Q: What does HSE06 on r2SCAN geometries give for an O atom (bonded to 1 In and 2 Ga at 1.81 to 2.12 Å) in non-crystalline In-Ga oxide of metal composition In:Ga = 1:5 (sample 8, generated by quenching, no defect introduced) (remark: such values missed their lab check; a learned potential made the glass)?
A: The ¹⁷O quadrupolar coupling constant C_Q is 5.62 MHz.

Q: What does r2SCAN ΔSCF on r2SCAN+rVV10 geometries give for a C atom (in CO; bonded to O, and to Ru of the surface) of the adsorbed product of the step W(CO)6 → W(CO)5* + CO* on bare (0001)-oriented ruthenium surface (surface coverage 0.99 nm⁻²) (remark: its lab check passed, but had no case like this; the product may have lower forms)?
A: The BE(C 1s) relative to the Fermi edge with single-line experimental calibration is 285.57 eV.

Task: estimate the DD-PBE0 on HSE06 geometries result for the complex formed by a tungsten atom occupying an indium lattice site and a zinc antisite on the gallium site (W_In–Zn_Ga) in IGZO (InGaZnO₄) (P2/m) (Ga and Zn ordered in rows, charge 0, spin 1, on the In site with 6 O at a mean 2.19 Å, about Cs symmetry, nucleus: Zn with 4 O at 1.93 to 2.05 Å, 3.56 Å from the atom with the most spin, mean of 2 alike) (remark: sensitive to the k-mesh; the isotropic part lacks core polarization).
Answer: isotropic hyperfine coupling constant of ⁶⁷Zn 2.69 MHz and axial hyperfine parameter b(⁶⁷Zn) (where A∥ = a + 2b) 0.18 MHz

Q: What does DFT (r2SCAN) give for an additional He atom in a-WSi₂ (in one cell, at the highest saddle of the easiest endless path, with nearby atoms W 1.81, Si 2.23, W 2.38 Å away, without zero-point energy) (remark: not checked against measurements; a most stable site has a host atom moved to another place, and a lower one may have been missed; for H in metallic glasses such barriers are mostly above the measured ones; a learned potential made the glass)?
A: The diffusion activation energy ED is 2.51 eV.

Q: What does r2SCAN+rVV10//rev-vdW-DF2 give for the reaction Rh(hfac)(CO)2* + H* → Rh(CO)2* + Hhfac* on Rh(100) (Hhfac: hexafluoroacetylacetone (enol), hfac: hexafluoroacetylacetonate) (remark: the same calculation in rev-vdW-DF2 missed its lab check)?
A: The ΔE‡ from the separately adsorbed reactants is 1.67 eV.

Q: What does r2SCAN+rVV10 give for an MFM capacitor at V = 0 (film: Pca21 Hf₀.₅Zr₀.₅O₂ (001), both electrodes: TiN (111) with N termination) (8 cation planes thick, ordered alloy, rock-salt TiN strained to fit the film, abrupt single-domain model, polarization counted from cubic fluorite, with 1/2 O removed for each outermost cation at its top interface, polarized away from the top interface, at the interface that the polarization points toward) (remark: not checked against measurements; the film reconstructed here)?
A: The number of contacts from film Hf to electrode Ti, normalized by interface area is 11.4 per nm², the shortest distance from a film hafnium atom to an electrode titanium atom is 3.20 angstrom and the mean contact distance d(Hf_film–Ti_electrode) is 3.53 angstrom.

Task: estimate the r2SCAN+rVV10 result for the reaction ZrCp(NMe2)3 → Zr(C5H5)(NMe2)2* + NMe2* (dissociative adsorption) on bare β-Si3N4(0001) (periodic cell with a 1.50 nm² cross section) (remark: this method missed its lab check on barriers).
Answer: intrinsic activation energy (adsorbed state to transition state) 1.22 eV, energy of the activated complex with the isolated reactants taken as zero -5.38 eV and activation energy of the backward reaction 0.38 eV

Q: What does transition-state theory with Eckart tunneling on ωB97M-V//ωB97X-D3(BJ) give for the gas-phase oxidative addition Rh(hfac)(CO) + CH3OH → RhH(CH3O)(hfac)(CO) (hfac: hexafluoroacetylacetonate) (remark: this method missed its lab check on rates; may be far slower at low pressure)?
A: The base-10 logarithm of the limiting high-pressure rate constant k∞ in cm³ molecule⁻¹ s⁻¹ at 100 °C is -17.3, the base-10 logarithm of the limiting high-pressure rate constant k∞ in cm³ molecule⁻¹ s⁻¹ at 200 °C is -16.8, the base-10 logarithm of the limiting high-pressure rate constant k∞ in cm³ molecule⁻¹ s⁻¹ at 300 °C is -16.4 and the base-10 logarithm of the limiting high-pressure rate constant k∞ in cm³ molecule⁻¹ s⁻¹ at 400 °C is -16.1.